Computed values

crystal	symmetry	method	result
SnCdCa$_2$Br$_8$	#10	r²SCAN+rVV10 shifted to the HSE06 gap	real part of the refractive index at 589 nm with the electric field 39° off the a axis 2.02; refractive index at 39° from [001] at a wavelength of 589 nm 2.06; RI at 589 nm (along b) 2.08
C$_{18}$H$_{15}$CrNO$_3$	#2	r²SCAN+rVV10 shifted to the HSE06 gap	real part of the refractive index at 589 nm with the electric field 40° off the a axis 1.81; refractive index at 36° from [001] at a wavelength of 589 nm 1.87; refractive index at 589 nm in a direction 53° from the b axis 2.01
SrGeOS$_2$	#19	r²SCAN shifted to the HSE06 gap	n$_a$(589 nm) 1.98; RI at 589 nm (along b) 2.11; n$_c$(589 nm) 2.09
TaInO$_3$	#12	r²SCAN shifted to the HSE06 gap	refractive index at 27° from [001] at a wavelength of 589 nm 2.36; RI at 589 nm (along b) 2.46; real part of the refractive index at 589 nm with the electric field 37° off the a axis 2.69
C8H4CuN2O4	Pnma	r²SCAN+rVV10 shifted to the HSE06 gap	n$_a$(589 nm) 2.68; RI at 589 nm (along b) 1.89; n$_c$(589 nm) 3.03
NH$_4$BeCl$_3$	#1	r²SCAN+rVV10 shifted to the HSE06 gap	refractive index at 589 nm in a direction 34° from the b axis 1.67; real part of the refractive index at 589 nm with the electric field 52° off the a axis 1.68; real part of the refractive index at 589 nm with the electric field 40° off the a axis 1.69
ZnSn(BO3)2	R-3	r²SCAN shifted to the HSE06 gap	refractive index at 589 nm (E ⊥ c) 1.85; n$_c$(589 nm) 1.77
K2NaScAs2	Ibam	r²SCAN+rVV10 shifted to the HSE06 gap	n$_a$(589 nm) 2.63; RI at 589 nm (along b) 2.64; n$_c$(589 nm) 3.04